{"formula": "amorphous InGaZnO4 of low density (4.75 g/cm³)", "case": "O atom (of a hydroxyl; neighbours Ga at 1.87 Å (which has 4 O), Ga at 1.90 Å (4 O); H at 1.000 Å; 1.0 Å from the defect) at interstitial H (charge +1; as a hydroxyl; nearest metals Ga at 2.5 Å, Ga at 2.5 Å, Zn at 2.6 Å, In at 2.9 Å and In at 3.2 Å)", "xc": "r²SCAN ΔSCF", "remark": "a learned potential made the glass; the structure isn't a minimum in HSE06; without the cell's charged background, about 0.2 eV higher per unit of positive charge", "core-level O 1s binding-energy shift (relative to its element's mean in the defect-free film) [eV]": 2.01}